Calculated properties

## K₂LiBi (P6₃/mmc, hexagonal)
GGA-PBE results
volume: 37.1 Å³/atom